Computed values

Formula  Symmetry  Functional  Result
Tl2CuMn2Se6  C2/m, No. 12  r²SCAN  site moments (Cu) -0.36 μB; site moments (Mn) 3.50 μB
SnNb2F11  Ibam, No. 72  r²SCAN  site moments (Nb) 0.24 μB
Sc6Zr2Ag  P-62m, No. 189  r²SCAN  site moments (Zr) 0.27 μB
ordered Mn5Ge1.5Si1.5  P-62m, No. 189  r²SCAN  site moments (Ge) -0.16 μB; site moments (Si) -0.19 μB
Sc6PdAl3  P2_1/m, No. 11  r²SCAN  site moments (Pd) 0.06 μB
Cs3RhF7  P4/mbm, No. 127  r²SCAN  site moments (Rh) 0.58 μB
Fr2RuBr6  Fm-3m  r²SCAN+rVV10  site moments (Ru) 1.42 μB; site moments (Br) 0.04 μB
La15In4Sn  P4/mmm  r²SCAN  site moments (Sn) -0.04 μB
FeNiPd14  Amm2  r²SCAN  site moments (Fe) 3.57 μB; site moments (Ni) 1.19 μB
ordered Ta0.5Nb0.5Fe2  F-43m, No. 216  r²SCAN  site moments (Ta) -0.27 μB; site moments (Nb) -0.18 μB; site moments (Fe) 2.45 μB
Am3Bi  P6_3/mmc, No. 194  r²SCAN+rVV10  site moments (Am) 6.90 μB; site moments (Bi) -0.18 μB
Pt2NiAl  I4/mmm, No. 139  r²SCAN  site moments (Pt) 0.11 μB; site moments (Ni) 0.80 μB